DFT results

HfZrGe2O8 (I-4m2), Al substituting for Ge (site 1 of 2), 1 in 6; DFT (LDA) (remark: doubtful: the moment doesn't fit the electron count, so bands are partly filled on this k-mesh); theoretical largest gap near EF 3.981 eV; theoretical E_LUMO − E_HOMO 0.000 eV
Sc3Ga2AlN6 (P3m1, #156), Cd atom occupying a Ga lattice site (site 1 of 2), on 1 of 6 sublattice sites; DFT (PBE) (remark: doubtful: the moment doesn't fit the electron count, so bands are partly filled on this k-mesh); theoretical largest gap near EF 2.179 eV; theoretical E_LUMO − E_HOMO 0.000 eV
Ga5AlN6 (Cm, #8); MS2; theoretical largest gap near EF 2.173 eV; theoretical E_LUMO − E_HOMO 2.173 eV
cubic BaSnO3 (Pm-3m, #221), vanadium atom occupying a Sn lattice site, 14.3% V-doped; DFT (PBEsol); theoretical largest gap near EF 1.569 eV; theoretical E_LUMO − E_HOMO 0.000 eV [experiment: undoped BaSnO3 (cubic perovskite, Pm-3m): band gap = 3.0 eV (indirect, approximate)]